Relaxed structures from a DFT study of the Al vacancy at the As core of the 30° Shockley partial in AlAs (F-43m)

They can include metastable forms and reference structures, such as a clean host or a free molecule. Learned potentials proposed many of the starting structures, and made any amorphous part.

The defect in the dipole's cell (Al287As288, charge +3), relaxed in r2SCAN:
575
Lattice="21.4726 -19.6914 0.9582 20.3661 19.6914 -0.876 0 0 16.0645" pbc="T T T"
As 12.509 9.397 -0.372
Al 14.847 10.216 -0.256
Al 28.767 10.246 -0.307
As 17.214 6.133 -0.203
As 24.185 6.133 -0.167
Al 19.54 6.947 -0.169
Al 26.49 6.958 -0.219
As 19.514 9.406 -0.186
As 26.465 9.413 -0.227
Al 21.834 10.222 -0.177
As 14.873 12.685 -0.238
Al 17.209 13.5 -0.16
Al 24.152 13.504 -0.167
As 21.943 2.852 -0.086
Al 17.285 3.677 -0.137
Al 24.248 3.678 -0.106
As 21.839 12.684 -0.146
As 17.272 15.965 -0.078
As 24.186 15.968 -0.099
Al 15.154 0.401 0.017
Al 22.069 0.398 0.038
Al 19.608 16.8 -0.048
As 12.83 -0.459 0.103
Al 13.009 -2.924 0.238
Al 26.908 -2.88 0.24
As 29.341 -6.973 0.39
As 31.687 -3.617 0.388
Al 10.733 -6.259 0.471
Al 31.667 -6.115 0.483
As 10.744 -3.802 0.52
As 8.401 -6.996 0.605
Al 6.12 -2.884 0.767
Al 34.045 -2.864 0.807
As 6.201 -0.394 0.93
Al 3.922 0.469 0.907
As 41.262 -0.426 1.054
Al 38.965 0.414 1.106
As 34.249 -0.4 1.171
As 4.228 2.895 1.207
Al 6.593 3.635 1.334
As 6.663 6.104 1.376
Al 34.574 3.777 1.464
As 34.591 6.215 1.505
Al 9.002 6.911 1.56
Al 11.345 10.243 1.613
As 11.443 2.809 1.703
As 32.258 3.041 1.667
As 13.707 6.13 1.714
Al 29.947 7.016 1.662
As 29.938 9.46 1.68
Al 13.761 3.674 1.799
Al 27.7 3.698 1.846
As 20.705 6.128 1.847
As 27.659 6.152 1.781
Al 16.039 6.95 1.792
Al 23.019 6.946 1.841
As 16.022 9.411 1.764
As 22.99 9.402 1.827
Al 18.35 10.224 1.819
Al 25.301 10.219 1.791
As 18.365 12.687 1.85
As 25.295 12.674 1.823
As 9.441 -0.547 1.856
As 18.452 2.856 1.893
As 25.413 2.855 1.907
Al 20.772 3.672 1.909
Al 20.689 13.507 1.871
Al 23.063 16.806 1.937
As 23.258 -0.43 2.047
As 30.124 -0.431 2.027
Al 18.586 0.405 2.036
Al 25.556 0.402 2.028
As 20.743 15.97 1.951
As 16.266 -0.419 2.066
Al 11.614 0.382 2.1
Al 32.265 0.67 2.109
As 18.759 -16.819 2.194
Al 21.079 -15.986 2.164
As 21.144 -13.529 2.244
Al 21.144 -6.153 2.249
As 21.084 -3.696 2.179
Al 16.427 -2.874 2.194
Al 23.4 -2.884 2.189
Al 16.54 -12.681 2.301
Al 23.467 -12.708 2.258
As 16.536 -10.231 2.327
As 23.493 -10.249 2.283
Al 18.852 -9.42 2.282
Al 25.824 -9.447 2.33
As 18.827 -6.965 2.262
As 25.817 -6.983 2.301
Al 14.18 -6.154 2.336
As 14.119 -3.692 2.283
As 28.105 -3.699 2.285
Al 30.43 -2.872 2.339
Al 28.143 -6.167 2.373
As 30.496 -10.301 2.471
Al 11.889 -9.435 2.455
As 11.875 -6.981 2.488
As 32.839 -6.965 2.519
Al 9.5 -2.866 2.472
Al 7.232 -6.203 2.634
Al 35.183 -6.18 2.72
As 7.242 -3.756 2.716
As 35.24 -3.711 2.799
Al 37.597 -2.9 2.896
As 2.879 -0.419 2.948
Al 7.539 0.409 2.946
Al 0.568 0.414 3.01
As 37.818 -0.44 3.097
Al 35.547 0.407 3.159
As 7.804 2.837 3.338
As 35.682 2.871 3.427
Al 33.435 7.013 3.532
Al 10.175 3.598 3.629
As 10.182 6.077 3.602
As 12.515 9.41 3.645
Al 31.104 3.846 3.685
As 31.105 6.267 3.667
Al 12.511 6.935 3.7
Al 28.775 10.243 3.707
As 14.949 2.852 3.834
As 28.867 2.874 3.847
As 17.212 6.131 3.813
As 24.189 6.132 3.847
Al 19.537 6.946 3.848
Al 26.493 6.962 3.794
As 19.513 9.405 3.829
As 26.469 9.415 3.787
Al 14.849 10.225 3.762
Al 21.833 10.222 3.838
As 14.871 12.694 3.783
Al 24.154 13.505 3.846
As 21.946 2.851 3.926
Al 17.278 3.675 3.885
Al 24.249 3.676 3.908
As 21.84 12.683 3.87
Al 17.205 13.503 3.86
As 17.261 15.966 3.948
As 24.197 15.969 3.925
As 19.787 -0.422 4.039
Al 22.091 0.398 4.04
Al 28.96 0.412 4.025
Al 19.595 16.799 3.972
As 26.688 -0.435 4.069
Al 15.081 0.404 4.064
As 22.221 -16.817 4.166
Al 17.625 -15.982 4.219
Al 24.546 -15.981 4.189
As 17.604 -3.697 4.196
As 24.58 -3.708 4.218
Al 19.913 -2.877 4.172
As 12.758 -0.43 4.158
As 17.675 -13.524 4.294
As 24.627 -13.526 4.267
Al 19.993 -12.703 4.26
Al 26.965 -12.731 4.336
As 26.998 -10.264 4.349
As 20.006 -10.245 4.287
Al 15.378 -9.422 4.342
Al 22.327 -9.43 4.288
As 15.354 -6.969 4.326
As 22.311 -6.972 4.265
Al 17.665 -6.152 4.268
Al 24.635 -6.167 4.294
Al 12.945 -2.878 4.293
Al 26.897 -2.887 4.26
As 13.067 -10.24 4.43
As 29.343 -6.967 4.404
As 31.701 -3.62 4.401
Al 29.331 -9.447 4.455
Al 10.685 -6.142 4.491
Al 31.672 -6.117 4.497
As 10.639 -3.665 4.498
As 8.395 -6.998 4.619
Al 6.144 -2.899 4.761
Al 34.07 -2.888 4.803
As 6.349 -0.437 4.921
Al 4.047 0.425 4.975
As 41.228 -0.427 5.079
Al 38.935 0.416 5.141
Al 32.233 0.672 5.092
As 34.375 -0.44 5.158
As 4.25 2.878 5.226
Al 6.596 3.691 5.315
As 6.658 6.147 5.4
Al 34.587 3.773 5.455
As 34.594 6.212 5.519
As 32.279 3.021 5.649
Al 9.001 6.934 5.571
Al 11.347 10.254 5.629
As 11.396 2.785 5.705
As 13.697 6.116 5.73
Al 29.944 7.016 5.697
As 29.938 9.456 5.703
Al 13.74 3.652 5.807
Al 27.695 3.699 5.843
As 27.655 6.152 5.797
Al 16.032 6.941 5.806
As 16.019 9.403 5.779
As 22.99 9.401 5.842
Al 18.348 10.219 5.834
Al 25.301 10.213 5.805
As 25.29 12.667 5.84
As 18.468 2.859 5.905
As 25.409 2.854 5.923
Al 20.782 3.675 5.924
As 20.709 6.13 5.861
Al 23.023 6.945 5.854
As 18.364 12.68 5.864
Al 20.686 13.502 5.885
Al 23.05 16.805 5.946
As 16.339 -0.426 6.031
As 30.239 -0.391 6.018
Al 18.633 0.407 6.03
As 20.736 15.964 5.965
As 23.245 -0.432 6.073
Al 25.539 0.4 6.063
As 18.75 -16.817 6.214
Al 21.071 -15.984 6.184
As 21.081 -3.697 6.194
Al 16.444 -2.88 6.195
Al 23.397 -2.887 6.207
Al 11.648 0.378 6.228
As 21.142 -13.526 6.26
Al 16.541 -12.681 6.315
Al 23.466 -12.702 6.276
As 16.535 -10.23 6.343
As 23.494 -10.244 6.3
Al 18.852 -9.421 6.299
Al 25.825 -9.44 6.348
As 18.826 -6.966 6.279
As 25.822 -6.975 6.317
Al 14.189 -6.174 6.338
Al 21.144 -6.154 6.266
As 14.147 -3.72 6.264
As 28.12 -3.685 6.297
Al 30.446 -2.843 6.341
Al 11.894 -9.455 6.444
As 11.886 -7.013 6.435
Al 28.15 -6.156 6.389
As 30.497 -10.282 6.489
As 32.839 -6.956 6.538
Al 7.23 -6.221 6.648
Al 9.536 -3.013 6.623
Al 35.18 -6.168 6.743
As 7.231 -3.777 6.741
As 35.228 -3.695 6.833
Al 37.584 -2.886 6.92
As 2.844 -0.42 6.946
Al 0.556 0.42 7.009
Al 7.346 0.434 7.023
As 37.751 -0.42 7.135
Al 35.466 0.462 7.226
As 9.531 -0.606 7.252
As 7.773 2.853 7.331
As 35.664 2.906 7.453
Al 33.432 7.01 7.548
Al 10.159 3.61 7.627
As 10.174 6.085 7.612
Al 31.104 3.764 7.685
As 31.119 6.207 7.678
Al 12.509 6.938 7.709
As 12.514 9.412 7.659
Al 28.765 10.233 7.723
As 14.975 2.857 7.837
As 17.221 6.14 7.827
Al 26.489 6.952 7.812
As 19.514 9.407 7.846
As 26.463 9.405 7.804
Al 14.85 10.224 7.775
As 14.875 12.691 7.795
As 21.947 2.851 7.945
As 28.849 2.888 7.858
Al 17.295 3.686 7.892
Al 24.249 3.677 7.926
As 24.184 6.131 7.864
Al 19.544 6.95 7.862
Al 21.833 10.22 7.853
As 21.833 12.679 7.887
Al 17.209 13.503 7.873
Al 24.144 13.495 7.858
As 24.165 15.954 7.938
Al 15.249 0.417 8.038
Al 29.03 0.45 7.995
As 17.269 15.967 7.956
Al 19.603 16.802 7.988
As 13.004 -0.469 8.103
As 19.781 -0.422 8.064
As 26.745 -0.424 8.072
Al 22.083 0.397 8.064
As 22.222 -16.813 8.179
Al 17.62 -15.978 8.24
Al 24.551 -15.981 8.193
As 17.603 -3.698 8.212
As 24.587 -3.703 8.233
Al 19.913 -2.876 8.19
As 17.674 -13.521 8.311
As 24.627 -13.525 8.281
Al 19.993 -12.702 8.278
As 20.008 -10.243 8.304
Al 22.33 -9.429 8.306
As 15.349 -6.974 8.344
As 22.315 -6.97 8.282
Al 17.662 -6.155 8.285
Al 24.64 -6.165 8.312
Al 13.021 -2.929 8.285
Al 26.907 -2.881 8.271
Al 26.961 -12.719 8.359
As 26.996 -10.255 8.373
As 13.054 -10.234 8.449
Al 15.372 -9.428 8.36
As 29.34 -6.963 8.423
As 31.688 -3.613 8.42
Al 29.329 -9.441 8.474
Al 10.742 -6.315 8.483
Al 31.668 -6.109 8.515
As 10.785 -3.904 8.486
As 8.402 -7.018 8.63
Al 6.095 -2.907 8.755
Al 34.046 -2.861 8.839
As 6.145 -0.44 8.958
Al 3.905 0.442 9.008
As 41.256 -0.425 9.096
Al 38.962 0.415 9.141
As 34.249 -0.397 9.2
As 4.231 2.883 9.244
Al 6.589 3.68 9.322
As 6.654 6.136 9.422
Al 34.574 3.777 9.498
As 34.59 6.215 9.54
Al 8.997 6.928 9.586
Al 11.346 10.25 9.644
As 11.452 2.828 9.678
As 32.257 3.041 9.7
As 13.713 6.139 9.739
Al 29.947 7.011 9.696
As 29.94 9.453 9.713
As 9.606 -0.614 9.791
Al 13.779 3.685 9.805
As 27.658 6.15 9.814
Al 16.045 6.956 9.82
As 16.023 9.415 9.796
Al 25.304 10.217 9.819
As 25.299 12.674 9.849
As 18.466 2.86 9.923
As 25.413 2.854 9.94
Al 20.782 3.678 9.941
Al 27.7 3.696 9.879
As 20.71 6.133 9.879
Al 23.024 6.948 9.872
As 22.993 9.404 9.858
Al 18.352 10.226 9.851
As 18.364 12.688 9.883
Al 20.687 13.506 9.903
Al 11.797 0.419 10.001
As 20.737 15.967 9.988
Al 23.055 16.804 9.969
As 16.353 -0.427 10.078
As 23.258 -0.429 10.083
As 30.122 -0.43 10.061
Al 18.647 0.41 10.07
Al 25.556 0.401 10.062
Al 32.264 0.67 10.139
As 18.756 -16.817 10.228
Al 21.075 -15.984 10.199
As 21.085 -3.695 10.21
Al 16.463 -2.883 10.222
Al 23.401 -2.884 10.221
As 21.143 -13.527 10.279
Al 16.54 -12.682 10.333
Al 23.468 -12.708 10.294
As 23.493 -10.249 10.319
Al 18.852 -9.421 10.314
As 18.828 -6.965 10.294
As 25.816 -6.983 10.339
Al 21.145 -6.152 10.282
As 14.162 -3.722 10.304
As 28.103 -3.698 10.319
As 16.536 -10.232 10.358
Al 25.824 -9.448 10.374
Al 14.2 -6.18 10.365
Al 28.142 -6.165 10.409
Al 9.55 -3.017 10.383
Al 30.429 -2.872 10.372
As 30.496 -10.287 10.506
Al 11.899 -9.464 10.489
As 11.897 -7.017 10.503
As 32.839 -6.959 10.552
Al 7.238 -6.213 10.648
As 7.254 -3.759 10.711
Al 35.183 -6.178 10.753
As 35.238 -3.709 10.832
Al 7.518 0.396 10.835
Al 37.594 -2.899 10.931
As 2.84 -0.426 11.022
As 37.812 -0.439 11.131
Al 0.544 0.418 11.063
Al 35.542 0.407 11.192
As 7.824 2.807 11.313
As 35.68 2.872 11.461
Al 10.181 3.6 11.599
As 10.184 6.073 11.623
Al 33.436 7.011 11.571
Al 31.104 3.845 11.719
As 31.105 6.267 11.702
Al 12.514 6.936 11.72
As 12.514 9.41 11.675
Al 28.779 10.24 11.739
As 17.216 6.136 11.844
Al 26.496 6.963 11.827
As 26.471 9.419 11.819
Al 14.849 10.225 11.793
As 14.869 12.693 11.816
As 14.957 2.858 11.855
As 28.867 2.874 11.881
Al 17.291 3.682 11.912
Al 24.251 3.679 11.942
As 24.191 6.135 11.88
Al 19.543 6.95 11.88
As 19.517 9.409 11.862
Al 21.837 10.226 11.869
As 21.847 12.689 11.901
Al 17.204 13.502 11.893
Al 24.162 13.51 11.868
As 24.218 15.976 11.948
Al 15.187 0.415 12.047
As 21.949 2.854 11.961
As 17.258 15.965 11.982
Al 19.591 16.798 12.007
As 12.862 -0.465 12.066
As 19.797 -0.421 12.093
As 26.686 -0.434 12.104
Al 22.1 0.4 12.083
Al 28.958 0.412 12.059
As 22.218 -16.815 12.201
Al 24.548 -15.986 12.213
As 17.618 -3.699 12.235
Al 19.925 -2.876 12.21
Al 17.622 -15.981 12.253
As 17.673 -13.522 12.327
As 24.626 -13.531 12.305
Al 19.991 -12.701 12.293
As 20.004 -10.243 12.321
Al 22.326 -9.428 12.321
As 22.309 -6.97 12.299
Al 17.673 -6.156 12.305
Al 24.634 -6.166 12.33
As 24.578 -3.706 12.253
Al 13.025 -2.919 12.311
Al 26.897 -2.887 12.294
Al 26.968 -12.747 12.391
As 27 -10.276 12.397
Al 15.382 -9.429 12.379
As 15.361 -6.977 12.366
As 29.341 -6.971 12.441
As 31.699 -3.622 12.435
As 13.069 -10.241 12.476
Al 29.329 -9.451 12.494
Al 10.71 -6.197 12.494
Al 31.67 -6.12 12.531
As 10.693 -3.677 12.456
As 8.4 -6.99 12.646
Al 6.162 -2.873 12.74
Al 34.067 -2.89 12.836
As 6.44 -0.412 12.956
Al 4.085 0.416 13.002
As 41.205 -0.429 13.121
Al 32.231 0.671 13.125
As 34.372 -0.441 13.192
Al 38.919 0.418 13.179
As 4.255 2.863 13.252
Al 6.614 3.592 13.326
As 6.676 6.069 13.445
Al 34.586 3.773 13.49
As 34.594 6.212 13.557
Al 9.003 6.904 13.606
As 11.384 2.814 13.726
As 32.278 3.02 13.683
Al 29.945 7.021 13.731
As 29.938 9.464 13.738
Al 11.344 10.242 13.663
Al 13.773 3.674 13.838
As 13.695 6.127 13.76
As 27.657 6.156 13.831
Al 16.039 6.943 13.839
As 16.019 9.404 13.811
Al 25.306 10.216 13.838
As 18.463 2.859 13.939
Al 27.696 3.702 13.877
As 20.709 6.132 13.895
Al 23.024 6.948 13.887
As 22.993 9.406 13.874
Al 18.35 10.219 13.867
As 18.367 12.681 13.896
As 25.29 12.677 13.87
Al 20.691 13.503 13.916
As 25.41 2.856 13.958
Al 20.78 3.676 13.957
As 20.747 15.965 13.993
Al 23.064 16.804 13.972
As 16.311 -0.422 14.086
As 23.246 -0.43 14.116
As 30.239 -0.392 14.051
Al 18.62 0.408 14.077
Al 25.54 0.402 14.1
Al 12.104 0.546 14.09
As 18.748 -16.816 14.248
Al 21.069 -15.982 14.216
As 21.082 -3.696 14.235
Al 16.462 -2.877 14.232
Al 23.398 -2.884 14.243
As 21.139 -13.525 14.294
Al 23.462 -12.701 14.306
As 23.493 -10.243 14.332
Al 18.852 -9.421 14.334
As 18.827 -6.965 14.318
Al 21.144 -6.153 14.302
As 14.163 -3.724 14.309
As 28.119 -3.687 14.331
Al 16.541 -12.681 14.35
As 16.536 -10.23 14.382
Al 25.824 -9.443 14.386
As 25.821 -6.977 14.352
Al 14.196 -6.184 14.376
Al 28.149 -6.158 14.424
Al 30.445 -2.845 14.374
As 30.496 -10.307 14.523
Al 11.892 -9.443 14.486
As 11.88 -6.988 14.486
As 32.836 -6.965 14.572
Al 9.556 -3.417 14.572
Al 7.23 -6.229 14.681
Al 35.177 -6.173 14.776
As 7.205 -3.739 14.759
As 35.225 -3.699 14.866
As 2.851 -0.423 14.95
Al 37.58 -2.889 14.954
Al 0.557 0.422 15.029
As 37.743 -0.423 15.173
As 7.789 0.196 15.192
Al 35.46 0.461 15.261
As 7.795 2.737 15.387
As 35.664 2.904 15.487
As 10.167 6.039 15.646
Al 33.431 7.017 15.583
Al 10.186 3.553 15.73
Al 31.105 3.766 15.718
As 31.119 6.21 15.711
Al 12.502 6.919 15.752
As 14.952 2.85 15.879
As 28.85 2.889 15.891
Al 29.032 0.452 16.028
As 19.761 -0.421 16.11
As 26.748 -0.424 16.105
As 22.228 -16.813 16.207
Al 24.556 -15.976 16.216
Al 19.907 -2.875 16.228
Al 17.619 -15.978 16.273
As 17.674 -13.521 16.345
As 24.627 -13.524 16.308
Al 19.992 -12.702 16.311
As 20.008 -10.244 16.337
Al 22.329 -9.428 16.338
As 22.315 -6.97 16.315
Al 17.659 -6.15 16.322
Al 24.639 -6.162 16.344
As 17.595 -3.692 16.258
As 24.588 -3.701 16.267
Al 26.97 -12.745 16.385
As 27 -10.275 16.4
Al 15.371 -9.422 16.397
As 15.343 -6.966 16.389
As 13.051 -10.222 16.488
Al 29.33 -9.453 16.505
